DFT results

Calculations on CoTiSi in P6₃mc with PET-OMat-S (machine-learned potential) yield a bulk modulus of 159 GPa.
Calculations on Nb₃ZrC₃ in R3m with MACE-MPA-0 (machine-learned potential) yield a bulk modulus of 226 GPa.